DFT results

Hf-Ti-Ga compound HfTi2Ga2 (space group P4/mbm) by HSE06 hybrid DFT => theoretical bandgap 0.00 eV
lead cadmium selenide (Pb2CdSe3) (space group P-3m1), (10-10) face, 14.6 Å film by vdW-DF-C09 (remark: doubtful: it includes the strain energy of another functional's geometry) => surface energy σ 0.65 J/m^2
TlCl2Br (space group Cm), 2D slab, 1 layer by rVV10 => formation energy from the elements -0.73 eV/atom
cesium iron molybdenum oxide (CsFeMo2O8) (space group P-3), neutral Li interstitial, 36-atom cell, from the pure elements by DFT (PBEsol) (remark: not the ground state) => E_form -2.18 eV
MgRh4Ge6 (space group I-42m) by HSE06 hybrid DFT => D(E) averaged from about 0.4 eV below to about 0.4 eV above EF 0.154 states/eV per atom
magnesium titanium niobium oxide (MgTiNb2O8) (space group C2), neutral missing O atom (site 4 of 4), 24-atom cell, from the pure elements by MACE-MPA-0 (machine-learned potential) => E_form 4.37 eV
PdSeI2 (space group P2_1/m) by DFT-LDA => theoretical bandgap 0.00 eV
MoWS2Se2 (space group P-6m2), neutral Mo-on-W antisite (next to 6 S), 36-atom cell by HSE06+D3 => average outward relaxation of the first-neighbor shell around the defect 0.001 angstrom, displacement d_max of the most displaced host atom 0.006 angstrom
potassium tin selenide (K2SnSe3) (space group P-1), neutral Sn interstitial, 36-atom cell, from the pure elements by DFT (PBEsol) => E_form 0.70 eV
sodium strontium arsenide (NaSrAs) (space group F-43m), (110) face, 12.6 Å film by rVV10 (remark: doubtful: it includes the strain energy of another functional's geometry) => surface energy σ 0.63 J/m^2
ilmenite CdSnO3 (space group R-3), Ir substituting for Cd, 1 in 8 by AM05 (remark: doubtful: it includes the strain energy of another functional's geometry) => substitution energy 3.71 eV
SbAt3 (space group R-3), sheet, 2 layers by optB88-vdW => ionization potential 5.92 eV
Si4CGe3 (space group C2), neutral Cu interstitial, 64-atom cell by r2SCAN+SOC => theoretical widest band gap in the vicinity of the Fermi level 0.503 eV, theoretical gap between the highest occupied and lowest unoccupied levels 0.000 eV
V-Co compound V3Co7 (space group C2/m) by PBEsol+DMFT => largest persistent d-electron local moment in the paramagnet 0.249 μ_B, largest instantaneous d-shell magnetic moment 1.855 μ_B, quasiparticle mass renormalization 1.476
corundum-type indium sulphide, Cu-on-In substitution, 1 in 12 by HISS (remark: doubtful) => theoretical widest band gap in the vicinity of the Fermi level 1.052 eV [experiment: undoped In2S3 (I41/amd): band gap = 2.1 eV]
ordered Ba0.25Sr0.75Si2 (space group P-3m1) by r2SCAN meta-GGA => formation energy from the elements -0.42 eV/atom